DFT results

crystal  symmetry  functional  E_mix (ref. Hg3Zn3Se4Te2 and Hg3Zn3S4Te2, both Cm) [meV/atom]
Hg3Zn3SeS3Te2  Cm  DFT-HSE06  0.054
Hg3Zn3Se2S2Te2  Cm  DFT-HSE06  -6.142